Compound, Space group, Functional, Logarithmic volume derivative of the magnetic moment, B [GPa]
Ga2Pt4Ni3, "C2/m, no. 12", r²SCAN, 3.48, 213
Al2ZrSc2, "Cmcm, no. 63", r²SCAN, 2.26, 85.0
GaCo2La5, "I4/mcm, no. 140", r²SCAN, 2.48, 41.9
NiCoV2, "P4/mmm, no. 123", r²SCAN, 4.07, 205